{"compound": "Cu1 Ga1 Zr1", "space_group": "Pnma", "system": "(100) surface plane, t_film = 9.7 Å", "method": "DFT-LDA", "density of states within about 0.2 eV of the Fermi level [states/eV per atom]": 0.958}
{"compound": "LaYAgAl", "space_group": "F-43m", "method": "DFT-LDA", "density of states within about 0.2 eV of the Fermi level [states/eV per atom]": 1.107, "mean Fermi velocity [10⁵ m/s]": 2.007}
{"compound": "Hf1 S1 Te5 Zr2", "space_group": "Cm", "method": "HSE06+D3(BJ)", "density of states within about 0.2 eV of the Fermi level [states/eV per atom]": 0.112}
{"compound": "Ag1 Al2 Co1", "space_group": "I-4m2", "system": "(100) surface plane, t_film = 11.0 Å", "method": "GGA-PBEsol", "density of states within about 0.2 eV of the Fermi level [states/eV per atom]": 0.411}
{"compound": "Fe1 Pd1 Sb4", "space_group": "P2_1/c", "system": "(010) surface plane, t_film = 12.7 Å", "method": "WC", "remark": "doubtful: the cells may differ in a second way, such as a distortion that only some of them made, so their differences needn't come from the stated change", "density of states within about 0.2 eV of the Fermi level [states/eV per atom]": 0.485}
{"compound": "Ga1 Sb1 Sn2", "space_group": "I-42d", "system": "(110) surface plane, t_film = 6.7 Å", "method": "optB88-vdW", "density of states within about 0.2 eV of the Fermi level [states/eV per atom]": 0.259}
{"compound": "Ru4Ir4Ni", "space_group": "I4/mmm", "system": "(001) surface, 7.5 Å film", "method": "r²SCAN", "density of states within about 0.2 eV of the Fermi level [states/eV per atom]": 1.155}
{"compound": "ScAu", "system": "(110) film, about 14 Å thick, with Mn for the outermost Sc", "method": "GGA-PBEsol", "density of states within about 0.2 eV of the Fermi level [states/eV per atom]": 0.696, "spin polarisation near the Fermi level [%]": -14.56, "largest spin moment on one atom [μB]": 4.229}
{"compound": "Ag1 Hf1 Zr1", "space_group": "P4/mmm", "system": "(110) surface plane, t_film = 9.0 Å", "method": "MS0", "density of states within about 0.2 eV of the Fermi level [states/eV per atom]": 1.253}
{"compound": "Ga1 Nb1 Zn1", "space_group": "P4/nmm", "system": "(100) surface plane, t_film = 3.7 Å", "method": "optB88-vdW", "remark": "doubtful", "density of states within about 0.2 eV of the Fermi level [states/eV per atom]": 0.726}
{"compound": "tin sesquiselenide", "space_group": "R-3m", "system": "nanosheet, 3L", "method": "DFT-LDA", "density of states within about 0.2 eV of the Fermi level [states/eV per atom]": 0.417}
{"compound": "TiAl2", "space_group": "P63/mmc", "system": "(10-10) surface, 13.2 Å film", "method": "HSE", "density of states within about 0.2 eV of the Fermi level [states/eV per atom]": 0.320}